DFT results

rhombohedral Ti4NbMo3C4 (R3m)
functional: hybrid DFT (HSE06)
density of states within about 0.4 eV of the Fermi energy: 0.588 states/eV per atom

(100) tetragonal CaCu2Al2 surface (I4/mmm), 4.1 Å film
functional: hybrid DFT (HSE06)
remark: doubtful
density of states within about 0.2 eV of the Fermi energy: 0.460 states/eV per atom

rhombohedral Li7TaO6 (R3), manganese substitutional on lithium (site 1 of 3), 1 in 14
functional: AM05
remark: doubtful: it includes the strain energy of another functional's geometry
energy of substitution: 4.27 eV

monoclinic SnGe4C (Cm)
functional: PET-OMAD-S (machine-learned potential)
wavenumber of the lowest-lying optical phonon at the Brillouin zone centre (negative if imaginary): 62.78 cm⁻¹

hexagonal Nb2RhAl3 (P63/mmc), neutral niobium on the aluminum site, 36-atom cell
functional: HSE12s
density of states within about 0.4 eV of the Fermi energy: 0.471 states/eV per atom

(001) tetragonal MoIr2 surface (I41/amd), 11.5 Å film
functional: rev-vdW-DF2
density of states within about 0.2 eV of the Fermi energy: 0.904 states/eV per atom

Sb6Se4Te5 (P-1), neutral H interstitial, 30-atom cell
functional: DFT (LDA)
calculated E_gap (HOMO-LUMO): 0.000 eV

rhombohedral FeCo4 (R-3m)
functional: PBEsol+SOC
calculated band gap Eg: 0.00 eV

rhombohedral Nb3Mo3PbGe (R3)
functional: WC
density of states within about 0.4 eV of the Fermi energy: 0.487 states/eV per atom

SrNi4P2, slab cut parallel to the (001) plane, about 9 Å thick (on the ordered crystal's own axes), with Zr for the outermost Sr
functional: hybrid DFT (HSE06)
workfunction: 4.57 eV

(311) Pt surface, 7.1 Å film
functional: BEEF-vdW
workfunction: 5.84 eV
experiment: Pt (Fm-3m): work function = 5.32 eV (effective work function)

tetragonal ordered Cs0.5Li0.5Cl (P4/nmm), bromine substitutional on chlorine (6-fold site), 1 in 16
functional: PBEsol+D3(BJ)
remark: doubtful: it includes the strain energy of another functional's geometry
energy of substitution: 0.33 eV